Compound & Space group & System & Method & Remark & Result & expt. \\
\hline
Be2SnGePAs3 & P1 & - & DFT-HSE06 & - & calculated band gap 1.35 eV & - \\
orthorhombic PF3 & Ama2 & under 2 GPa pressure & G0W0+BSE & - & E_B of the lowest-lying direct exciton 2.419 eV; lowest dipole-allowed exciton energy 7.666 eV; n at 589 nm including e–h interaction 1.469 & - \\
monoclinic ZrSn2S4Se2 & C2/m & +3% biaxial strain parallel to (001) & HLE17 & - & calculated band gap 0.54 eV & - \\
GaAlSe3 & Cmc21 & +2.4% biaxial strain in the (010) plane & r²SCAN+D4 & - & calculated E_g (direct) 1.946 eV & - \\
CdSiN2 & I-42d & +2.4% biaxial strain in the (001) plane, other dimensions held & HLE17 & - & electron effective mass m* 0.29 m0 & - \\
tetragonal Al3BiTe2 (aluminum bismuth telluride) & I4/mmm & - & AM05 & - & V/N 24.6 Å3/atom & - \\
orthorhombic Y-Ir-Sn compound Y3Ir3Sn & Cmcm & - & DFT-PBEsol & - & density of states within about 0.4 eV of the Fermi energy 0.677 states/eV per atom; shear modulus (VRH average) 35.16 GPa; Young's modulus E in the Hill approximation 96.37 GPa; Poisson's ratio (Hill) 0.371; polycrystalline longitudinal elastic wave velocity v_l 3.973 km s⁻¹; speed of sound (shear waves, polycrystal) 1.802 km s⁻¹ & - \\
tetragonal Fe-Ni-Cu compound FeNi9Cu2 & P4/mmm & ε_[001] = +1.2%, uniaxial & PET-OMat-S (machine-learned potential) & - & V/N 11.0 Å3/atom & - \\
Mn2Ge & P-62m & - & DFT-PBEsol & - & density of states within about 0.2 eV of the Fermi energy 0.587 states/eV per atom; spin polarisation of the electronic states near the Fermi level 3.36 %; largest atomic spin magnetic moment 2.956 Bohr magnetons & - \\
orthorhombic Al2S3 (aluminum sulfide) & Imm2 & - & PBE0 & - & calculated E_g (direct) 3.817 eV & Al2S3 (P61): band gap = 4.1 eV \\
cubic CoO & Fm-3m & - & DFT (LDA) & not the ground state & magnetic moment 1.27 μB per atom & - \\
monoclinic Ba2PbO2S2 & P2_1/m & - & GW (G₀W₀@r²SCAN) & - & calculated band gap 2.52 eV & - \\
2H-NbSe2 & P6_3/mmc & ε_[1-100] = +1.5%, uniaxial & r²SCAN+D3(BJ) & - & mean transverse strain ε_trans -0.370 % & - \\
rhombohedral Ba-Pt-Al compound Ba2PtAl & R3m & - & rev-vdW-DF2 & - & density of states within about 0.2 eV of the Fermi energy 1.034 states/eV per atom; avg. Fermi velocity v_F 2.994 10⁵ m/s & - \\
tetragonal MgTl2Se4 (magnesium thallium selenide) & P-42m & - & DFT-r2SCAN & - & hole effective mass (harmonic mean over directions) 0.248 m0 & - \\
tetragonal VPd5Si (vanadium palladium silicide) & P4/mmm & - & LDA+SOC & - & density of states within about 0.2 eV of the Fermi energy 0.785 states/eV per atom; largest atomic spin magnetic moment 1.290 Bohr magnetons; max. abs. orbital moment on a single atom 0.023 Bohr magnetons & - \\